According to hybrid DFT (HSE06), orthorhombic Rb2NiBrCl2I (space group Amm2) (constrained to the Rb2PdBrCl2I lattice) has a mean distance to the nearest neighbour of 2.626 Å and a mean distance from the Ni site to its 4 nearest neighbours of 2.326 Å. According to DFT-PBEsol, trigonal CaMn2Sb2 (space group P-3m1) ((0001)-plane biaxial strain: +3%, cell clamped out of plane) (remark: not the ground state) has a mean distance to the nearest neighbour of 2.743 Å, a shortest distance from Ca to its first shell of neighbours of 3.186 Å and a longest distance from Ca to its first shell of neighbours of 3.186 Å. According to DFT-PBEsol, Fe2AlB2 MAB phase (+3.6% shear, axes [100] and [001]) has a mean distance to the nearest neighbour of 1.983 Å, a shortest distance from B to its first shell of neighbours of 1.742 Å and a longest distance from B to its first shell of neighbours of 1.742 Å. According to DFT-PBEsol, orthorhombic Mo3SiC (space group Cmcm) (constrained to the Ta3SiC lattice) has a mean distance to the nearest neighbour of 2.232 Å and a mean distance from the Mo site to its 2 nearest neighbours of 2.159 Å. At the DFT-PBEsol level, hexagonal VS (space group P63mc) (up-down-up-down spin configuration) shows a mean distance to the nearest neighbour of 2.294 Å. At the DFT (r2SCAN) level, hexagonal CdAl2HfO6 (space group P-6m2) (constrained to the CdGa2HfO6 lattice) shows a mean distance to the nearest neighbour of 2.008 Å and a mean distance from the Al site to its 6 nearest neighbours of 2.160 Å. At the DFT (r2SCAN) level, tetragonal WIr4 (space group I4/m) (constrained to the WAu4 lattice) shows a mean distance to the nearest neighbour of 2.812 Å and a mean distance from the Ir site to its 12 nearest neighbours of 2.893 Å. According to DFT (r2SCAN), a sheet of CoI2 (on the lattice of CdI2) has a mean distance to the nearest neighbour of 2.877 Å, a height between the outermost atoms of 2.934 Å and a mean distance from the Co site to its 6 nearest neighbours of 2.877 Å. According to r2SCAN+rVV10, SiSb4Se7 (space group P-3m1) (on the lattice of SiSb4Te7) has a mean distance to the nearest neighbour of 2.868 Å and a mean distance from the Se site to its first shell of neighbours of 2.936 Å. At the hybrid DFT (HSE06) level, SiO2 (space group P6222) (+2.4% uniaxial strain along [0001], other dimensions held) shows a mean distance to the nearest neighbour of 1.618 Å, a shortest distance from Si to its first shell of neighbours of 1.618 Å and a longest distance from Si to its first shell of neighbours of 1.618 Å. At the DFT (r2SCAN) level, LaInO3 (space group Pnma) (on the lattice of LaMnO3) shows a mean distance to the nearest neighbour of 2.095 Å and a mean distance from the In site to its 6 nearest neighbours of 2.054 Å. At the DFT-PBEsol level, rhombohedral Y2ScAlO6 (space group R-3) ([0001] axis strained by +1.6%, remaining dimensions unchanged) shows a mean distance to the nearest neighbour of 1.993 Å, a shortest distance from Sc to its first shell of neighbours of 2.084 Å and a longest distance from Sc to its first shell of neighbours of 2.084 Å.